DFT results

At the r²SCAN level, Mn migration by the interstitial mechanism in Hf [P63/mmc] (remark: this method missed its lab check) shows an E_saddle,max − E_sub of 2.24 eV.